AgSeO3 (space group P21/m), on the lattice of AgTeO3 by HSE06 => computed energy band gap 2.2 eV
CdCo3Ge2 (space group P6/mmm) by r²SCAN+rVV10 => DOS near EF (about ±0.2 eV) 0.553 states/eV per atom, largest single-site spin moment (m_max) 1.175 μB